r²SCAN+rVV10 gives the etch step CCl4(g) → CCl3 (on 2 Ga) + Cl (on 1 Ga), where the CCl3 is held only through its Cl, with no bond from its C to the surface (CCl4 breaking its C-Cl bond) on clean GaN(10-10) (0.99 nm² cell) (remark: a structure isn't fully relaxed) a Cl-C distance at the transition state (a bond that the reaction breaks) of 2.61 Å.